Simulation summary

4H-carborundum, Ta atom occupying a Si lattice site, at the k site of Si, total magnetic moment 0 μ_B for q = +1 and 1 μ_B for q = 0 by HISS (remark: this method missed its lab check) → transition level above valence band (+1/0) 2.78 eV, transition level below conduction band (+1/0) 0.90 eV
monoclinic HfO2 (P21/c), vacancy of O, on the O site with 4 Hf neighbours at a mean 2.20 Å, net spin 0 μB at charge 0 and 1 μB at charge -1 by HISS (remark: this method missed its lab check) → transition level above valence band (0/-1) 6.07 eV, transition level below conduction band (0/-1) 0.51 eV